The reaction O-VOCl2* + NH3 → O-VOCl(NH2)* + HCl (co-reactant's ligand exchange; following O-H* + VOCl3 → O-VOCl2* + HCl; the grafted V is bonded to one O of the surface) on alpha-cristobalite SiO2 (101) surface, single silanol coverage 4.9 /nm² (1.63 nm² simulation cell) was studied in transition-state theory on HSE06-D3(BJ)//r²SCAN+rVV10 (remark: r2SCAN+rVV10 missed its lab check on barriers; the products lie above the transition state), where its log10 of the rate of crossing the barrier in s⁻¹ (from the gas at 1 Torr, per free site, 100 °C) equals 0.2, its log10 of the rate of crossing the barrier in s⁻¹ (from the gas at 1 Torr, per free site, 200 °C) equals 0.4, its log10 of the rate of crossing the barrier in s⁻¹ (from the gas at 1 Torr, per free site, 300 °C) equals 0.6, its log10 of the rate of crossing the barrier in s⁻¹ (from the gas at 1 Torr, per free site, 400 °C) equals 0.7, its log10 of the rate constant of crossing the barrier in s⁻¹ (from the adsorbed state, 100 °C) equals 1.3 and its log10 of the rate constant of crossing the barrier in s⁻¹ (from the adsorbed state, 200 °C) equals 3.7.